Calculated properties

At the r2SCAN meta-GGA level, a (10-10)-oriented hexagonal SSc2 surface (P6_3/mmc) (11.9 Å thin film) shows a ⟨d_NN⟩ of 2.576 Å, a slab thickness between the outermost nuclei of 10.44 Å and a minimum distance between any two atoms of 2.490 Å.
At the optB86b-vdW level, cubic CsN2V (Fd-3m) (remark: doubtful) shows a harmonic mean of the directional hole effective masses of 0.257 m₀.
According to HSE06 hybrid DFT, S on the F site (site 1 of 3) in monoclinic BiF5Ni (C2/c) (on 1 of 20 sublattice sites) (remark: not the ground state) has a unit-cell edge length a of 9.251 Å, a b of 6.667 Å, a unit-cell parameter c of 8.026 Å, an avg. dopant–NN distance (2 neighbors) of 2.313 Å and a relative variation of the volume per atom of 3.901 %.
According to DFT (PBEsol), Ge on the Ga site in tetragonal AsCuGa2S2 (I-4m2) (on 1 of 10 sublattice sites) (remark: doubtful: the moment doesn't fit the electron count, so bands are partly filled on this k-mesh) has a reflectance (589 nm) of 31.74 %, a n at 589 nm of 3.417, an absorption index k at 589 nm of 0.716, a n at 193 nm of 1.662 and an absorption index k at 193 nm of 2.497.
At the r²SCAN50 level, N on the O site (site 1 of 3) in monoclinic Ba3WO6 (tribarium tungstate) (P2_1/c) (8.33% N substitution) shows a calculated widest gap in the density of states around E_F of 5.917 eV, a calculated energy gap between occupied and unoccupied states of 5.917 eV, a net spin magnetisation per cell of 1 μ_B and a maximum local spin moment of 0.611 μ_B.
According to DFT (PBEsol), monoclinic Bi6SSb4Se (C2/m) (remark: doubtful: the cell and its end members may not have kept one structure) has a ΔH_mix relative to Bi3Sb2Se (Immm) and Bi3Sb2S (Immm) of 0.579 meV/atom.
According to HISS+SOC, a neutral Se vacancy (next to 3 Bi) in a sheet of BiAsSe3 (45-atom cell) (remark: doubtful) has a CBM depth below vacuum of 5.08 eV.
According to HSE06 hybrid DFT, a neutral vacancy on the Si sublattice (site 3 of 6) in orthorhombic ordered Sn0.125Ge0.125Si0.75 (Pmm2) (relative to the pure elements, supercell of 32 atoms) (remark: doubtful: it includes the strain energy of another functional's geometry) has a formation energy of 2.26 eV.
According to DFT-LDA, the (010) face of monoclinic TiSiO4 (titanium orthosilicate) (P2_1/c) (8.8 Å thin film) has a CBM depth below vacuum of 5.90 eV.
In experiments on bulk CuInS2 (tetragonal, I-42d), the band gap is 1.5 eV (direct). According to PBEsol+D3, the (100) face of orthorhombic CuInS2 (copper indium sulfide) (Pnma) (19.2 Å thin film) has a calculated band gap of 0.68 eV.
According to HSE06 hybrid DFT, a (111) surface slab of FeGa6Y2 (about 15 Å thick, orientation given in the ordered crystal's axes, with indium in place of the outermost gallium) has a magnetic moment of 0.27 Bohr magnetons per atom.
At the r2SCAN meta-GGA level, a neutral vacancy on the Te sublattice (site 6 of 10) in triclinic CdMgTe10Zn8 (P1) (calculated in a cell of 40 atoms) shows a calculated widest gap in the density of states around E_F of 1.708 eV and a calculated energy gap between occupied and unoccupied states of 1.708 eV.